Calculated properties

At the GGA-PBEsol level, Na2Ba2UO2S4 (space group P-1, triclinic) (uniaxial strain ε = +3.6% along [001]) (remark: doubtful) shows an average electron effective mass of 6.32 m0.
At the HLE17 level, Sr2ZrPbO6 (space group R3, rhombohedral) shows an average electron effective mass of 0.52 m0.
According to GGA-PBEsol, Cs4CdZnGe2 (space group C2/m, monoclinic) (biaxially strained by +1.5% in the (001) plane) (remark: doubtful: the gap is so narrow that the bands may be inverted) has an average electron effective mass of 0.38 m0.
According to r²SCAN, KScHfTiO6 (space group F-43m, cubic) has an average electron effective mass of 0.77 m0.
At the GLLB-SC level, WAlO4 (space group C2/m, monoclinic) (biaxially strained by +3% in the (100) plane) (remark: doubtful) shows an average electron effective mass of 3.23 m0.
According to HISS, C3H12AlN (space group R3m, rhombohedral) (external pressure of 2 GPa) (remark: doubtful) has an average electron effective mass of 1.63 m0.
According to GGA-PBEsol, Pb2In2O5 (space group Immm, orthorhombic) has an average electron effective mass of 0.90 m0.
At the PBEsol+D3(BJ) level, C10H6Cl2N2S2 (space group P-1, triclinic) shows an average electron effective mass of 0.81 m0.
At the LAK level, CsCrTeO6 (space group P312, trigonal) (external pressure of 5 GPa) shows an average electron effective mass of 3.19 m0.
According to HSE06+D3(BJ), C14H14Cl2N2OZn (space group P-1, triclinic) (remark: doubtful: the cell isn't fully relaxed) has an average electron effective mass of 4.62 m0.
According to HSE, Si3TeO8 (space group C2, monoclinic) has an average electron effective mass of 1.41 m0.
At the r²SCAN level, Ge3Si3N8 (space group R3, rhombohedral) (+3% strain along [0001], no Poisson relaxation) shows an average electron effective mass of 0.32 m0.
At the PBEsol+D3(BJ) level, H4SnNCl3 (space group R3, rhombohedral) (remark: doubtful: it relaxed to a cell whose proportions differ from the given one's by over 8%) shows an average electron effective mass of 0.43 m0.
According to HSE06+D3(BJ), C4Te6 (space group P21/c, monoclinic) has an average electron effective mass of 0.65 m0.
According to rVV10, C12H12N2Te2 (space group P-1, triclinic) has an average electron effective mass of 0.99 m0.
According to GGA-PBEsol, B7N4P3 (space group I-4m2, tetragonal) (uniaxial strain ε = +3% along [100]) (remark: doubtful: the gap is so narrow that the bands may be inverted) has an average electron effective mass of 0.31 m0.